MgCdGe in F-43m, +2.25% uniaxial strain along [111]
functional: r2SCAN
cell length a: 6.442 Å
mass density: 5.204 g/cc
average distance from each atom to its closest neighbor: 2.776 Å
shortest center-to-vertex distance in the Cd coordination polyhedron: 2.777 Å
largest Cd–ligand distance in the first coordination shell: 2.827 Å
mean transverse strain ε<sub>trans</sub>: -0.486 %